r2SCAN with spin-orbit coupling predicts that Ta4Pt5Ge5 in I-4 (temperature: 900, doping: 20) has a conductivity mass with 10²⁰ electrons per cm³ at 900 K of 1.23 mₑ, a peak power factor with electrons at 900 K for 10 fs of 21.6 μW/(cm K²), a peak power factor with electrons at 900 K for 10 fs along the best axis of 42.0 μW/(cm K²), a conductivity mass with 10²⁰ holes per cm³ at 900 K of 4.81 mₑ, a peak power factor with holes at 900 K for 10 fs of 18.0 μW/(cm K²) and a peak power factor with holes at 900 K for 10 fs along the best axis of 30.3 μW/(cm K²).